Simulation summary

Crystal  Case  Method  Length of the newly formed P-Si bond in the product [Å]  Length of the newly formed H-Si bond in the product [Å]
otherwise H-covered 4H-SiC(0001)  reaction PH3(g) → PH2* + H* (dissociative adsorption) at two neighbouring top atoms (bare Si and bare Si), surface supercell of 0.98 nm²  r2SCAN+rVV10  2.28  1.49